Simulation summary

When C_O near the a-Al₂O₃/a-InGaZn₄O₇ interface (within non-crystalline InGaZn₄O₇, 6.6 Å from interface no. 1) is calculated with TASK (remark: one site in one model; a nearby site is lower; a lower state of another sort isn't counted; includes a wider rearrangement of the stack; an unsure charge correction; the same calculation in HSE06 missed its lab check), the (+6/+4) charge transition level above the VBM of amorphous InGaZn₄O₇ is 1.02 eV.